First-principles data

When Ta$_{2}$GaSe$_{2}$ (tantalum gallium selenide) in R-3m, No. 166 is calculated with r2SCAN-L, the density of states within about 0.2 eV of the Fermi level is 0.452 states/eV per atom.
We ran AM05 on BaCdPt in P4/nmm (+2.4% biaxial strain in the (001) plane, other dimensions held) and found that its density of states within about 0.2 eV of the Fermi level is 0.315 states/eV per atom.
We ran PBEsol+SOC on Zr2MnAg in P4/mmm (at 7.5 GPa) and found that its density of states within about 0.2 eV of the Fermi level is 0.889 states/eV per atom.
We ran PBEsol on the Sr-Ag-Ga compound SrAg$_{3}$Ga in I4mm, No. 107 (in the unit cell of SrZn$_{3}$Ga) and found that its density of states within about 0.2 eV of the Fermi level is 0.449 states/eV per atom.
We ran AM05 on the Fe-Pt-Pd compound Fe$_{4}$PtPd in F-43m, No. 216 (tetrahedral spin order) and found that its density of states within about 0.2 eV of the Fermi level is 1.194 states/eV per atom, its largest spin moment on one atom is 2.018 μB and its energy relative to the parallel start is 181.8 meV per Fe atom.
We ran HSE06 on YAg$_{3}$Sb$_{2}$ (yttrium silver antimonide) in P-3m1, No. 164 and found that its density of states within about 0.2 eV of the Fermi level is 0.033 states/eV per atom.
We ran r2SCAN+rVV10 on Zr$_{2}$TaTe$_{6}$ (zirconium tantalum telluride) in C2/m, No. 12 and found that its density of states within about 0.2 eV of the Fermi level is 0.435 states/eV per atom.
When TiGe (titanium germanide) in P2$_{1}$3, No. 198 is calculated with rMS-RPBEl, the density of states within about 0.2 eV of the Fermi level is 0.901 states/eV per atom.
We ran PBEsol on the Y-Zn-Al compound Y$_{4}$Zn$_{2}$Al in R-3m, No. 166 (in the unit cell of Ca$_{4}$Zn$_{2}$Al) and found that its density of states within about 0.2 eV of the Fermi level is 1.236 states/eV per atom.
When the Pt-Ga-Sn compound Pt$_{6}$GaSn in Fm-3m, No. 225 (under 12 GPa pressure) is calculated with OFR2, the density of states within about 0.2 eV of the Fermi level is 0.462 states/eV per atom.
We ran r2SCAN+D3(BJ) on W2N3 in P63/mmc (+1.2% uniaxial strain along [0001]) and found that its density of states within about 0.2 eV of the Fermi level is 0.355 states/eV per atom, its energy relative to the unstrained cell is 0.474 meV/atom and its uniaxial stress, positive in tension is 1.053 GPa.
We ran TASK on NaLi2CrO4 in I-42m (at 7.5 GPa) and found that its density of states within about 0.2 eV of the Fermi level is 0.503 states/eV per atom, its spin polarisation near the Fermi level is 100 % and its largest spin moment on one atom is 1.112 μB.